Simulation summary

MS1 predicts that Sr<sub>2</sub>AsPF<sub>2</sub> in Pm, monoclinic has an electronic density of states near the Fermi level (within about 0.4 eV) of 0.152 states/eV per atom. hybrid DFT (HSE06) predicts that the (010) surface plane of SnHgS in P2<sub>1</sub>/m, monoclinic (t<sub>film</sub> = 9.9 Å) has a valence band maximum below the vacuum level of 4.20 eV. r²SCAN+SOC gives the (100) surface plane of Cu<sub>9</sub>Ag in Cmmm, orthorhombic (t<sub>film</sub> = 5.5 Å) an electronic density of states near the Fermi level (within about 0.2 eV) of 0.329 states/eV per atom. DFT-PBEsol predicts that CoPdP in P4/nmm has an electronic density of states near the Fermi level (within about 0.2 eV) of 0.252 states/eV per atom. DFT-PBEsol gives a neutral Ga vacancy defect (site 2 of 2) in Al<sub>3</sub>Ga<sub>2</sub>InP<sub>6</sub> in P3m1, trigonal (48-site supercell, all Δμ = 0 relative to the elemental phases) a ΔE<sub>f</sub> of 4.24 eV. DFT-PBEsol predicts that RhNb<sub>8</sub> in I4/mmm, tetragonal has an electronic density of states near the Fermi level (within about 0.4 eV) of 0.886 states/eV per atom. vdW-DF predicts that AgPd<sub>4</sub>Ca<sub>2</sub>Sb<sub>3</sub> in P-4m2, tetragonal has an electronic density of states near the Fermi level (within about 0.4 eV) of 0.494 states/eV per atom. DFT (r2SCAN) predicts that a thin film exposing the (010) face of CuP<sub>4</sub> (approximately 7 Å thick, with As on the outermost P sites) has an electronic density of states near the Fermi level (within about 0.2 eV) of 0.365 states/eV per atom. r²SCAN+rVV10 predicts that Sb substituting for S in galena (PbS) in Fm-3m (25% Sb) has a change in cell volume per atom of 9.168 %. r²SCAN+SOC predicts that a neutral Ba vacancy defect (18-fold site) in Ga<sub>2</sub>In<sub>3</sub>Ba<sub>3</sub> in P6<sub>3</sub>/mmc, hexagonal (periodic cell with 32 atoms) has an electronic density of states near the Fermi level (within about 0.4 eV) of 0.525 states/eV per atom. PET-MAD-S 1.6 (machine-learned potential) predicts that Ra2Mg2SbPH2 in Pm has a formation energy referenced to the P3m1 phases of RaMgPH and RaMgSbH of 6.197 meV/atom. hybrid DFT (HSE06) predicts that the (11-20) surface of TiCoAl2 in R-3m (4.1 Å film) has a vacuum work function of 3.99 eV. MS2 predicts that a neutral Cu vacancy defect in Cu<sub>4</sub>TiMg in F-43m, cubic (24-site supercell, all Δμ = 0 relative to the elemental phases) (remark: doubtful: it includes the strain energy of another functional's geometry) has a ΔE<sub>f</sub> of 1.55 eV. DFT (r2SCAN) gives the (10-11) surface plane of Mo<sub>2</sub>W<sub>2</sub>Ta in R-3m, rhombohedral (t<sub>film</sub> = 11.2 Å) an avg. NN distance r<sub>NN</sub> of 2.633 Å, a height difference between the highest and lowest nuclei in the film of 10.13 Å and a shortest nearest-neighbor distance of 2.553 Å. DFT-PBEsol gives the (11-20) surface of ZrAgAl in P-6m2 (6.7 Å film) a vacuum work function of 4.31 eV. N12 gives P substituting for Te in GeBiTe3 in P-31m (1 in 18) (remark: doubtful: it includes the strain energy of another functional's geometry) a substitutional energy of 1.19 eV. PBE0-1/3 gives Al substituting for V in TaVO5 in Pnma (1 in 4) (remark: doubtful: the moment doesn't fit the electron count, so bands are partly filled on this k-mesh) a calculated largest eigenvalue gap in the neighborhood of the Fermi level of 2.586 eV, a calculated HOMO-LUMO gap of 0.000 eV, a cell spin magnetic moment of 1 μB and a largest local magnetic moment (spin contribution) of 0.284 μB. DFT-PBEsol gives a neutral Mg vacancy defect (site 2 of 4) in ZnMgSe<sub>2</sub> in Cm, monoclinic (periodic cell with 32 atoms) (remark: doubtful: the moment doesn't fit the electron count, so bands are partly filled on this k-mesh) a cell spin magnetic moment of 1.381 μB and a largest local magnetic moment (spin contribution) of 0.194 μB. r²SCAN+rVV10 gives the (101) surface plane of Mn<sub>3</sub>Si<sub>4</sub> in I4/mmm, tetragonal (t<sub>film</sub> = 8.5 Å) a calculated band gap of 0.00 eV. HSE12 predicts that neutral La on the Ca site in Co<sub>4</sub>LaCa in F-43m, cubic (periodic cell with 24 atoms) (remark: doubtful: the run may have ended in a false, metastable or unconverged electronic or spin state) has an electronic density of states near the Fermi level (within about 0.4 eV) of 0.471 states/eV per atom, a spin polarisation in the vicinity of the Fermi level of -50.14 %, a cell spin magnetic moment of 18.55 μB and a largest local magnetic moment (spin contribution) of 1.873 μB. hybrid DFT (HSE06) gives the (11-20) surface plane of ZnBeTe<sub>2</sub> in P3m1, trigonal (t<sub>film</sub> = 10.3 Å) an electron affinity of 3.06 eV. DFT-PBEsol gives Zn<sub>2</sub>IrY<sub>3</sub>Mg<sub>3</sub> in P-62m, hexagonal a compression modulus of 64 GPa. optB88-vdW predicts that an Au atom occupying a Pd lattice site in Ag<sub>5</sub>Pd in Cmmm, orthorhombic (1/6 substitution) (remark: doubtful: it includes the strain energy of another functional's geometry) has a substitutional energy of 0.09 eV. hybrid DFT (HSE06) predicts that the (10-10) surface plane of Cu<sub>3</sub>Ir in P6<sub>3</sub>/mmc, hexagonal (t<sub>film</sub> = 4.5 Å) has a vacuum work function of 4.93 eV.